Simulation summary

* YScCuIn in F-43m: GGA-PBEsol second-order elastic constant C44 30.06 GPa, polarization-averaged intraband plasma energy 2.746 eV, ρ × λ (directional average) 18.74 10⁻¹⁶ Ω m², isotropic Poisson ratio (VRH) 0.348, longitudinal wave speed cL in a polycrystal 4.296 km/s, polycrystalline transverse sound velocity 2.073 km/s
* argyrodite Li6PO5Cl: RPA@r2SCAN formation enthalpy -2.39 eV per atom
* trigonal CrS2 in P-3m1: rVV10 V/N 17.7 Å³/atom
* tetragonal GeSi4C5 in I-4: GFN1-xTB (tight binding) (remark: without LO-TO splitting) maximum zone-center phonon frequency (no LO-TO splitting) 738 cm⁻¹